crystal; case; theory; remark; result
hydroxylated monoclinic HfO2(001) surface (7.6 bridging OH/nm²); "surface O atom (bonded to H and 2 Hf; accepting an H bond from O; 0.2 Å below the adsorbate-free surface's top heavy atom) beside reacted HCl (split into Cl (on Hf) and H (on O)), adsorbed at an areal density of 0.95/nm²"; PBEsol ΔSCF on r²SCAN+rVV10 geometries; "its lab check passed, but had no case like this; other products may be lower"; "BE(O 1s) relative to E_vac of the surface prior to adsorption (single-line experimental calibration) 537.04 eV; binding energy offset of the oxygen 1s photoemission peak from the substrate's own peak 1.63 eV"
low quartz (SiO2); (As_{Si} + S_{O}) complex, charge 0, spin 1/2, about C1 symmetry, nucleus: O with 2 Si at 1.62 Å, 2.94 Å from the atom with the most spin; PBEsol on HSE06 geometries; -; "a_iso(¹⁷O) -6.17 MHz; axial component of the ¹⁷O hyperfine tensor, (A∥ − A_iso)/2 -1.77 MHz; oxygen-17 quadrupole coupling constant (QCC) -5.34 MHz; Voronoi atomic spin population ρ 0.016 electrons"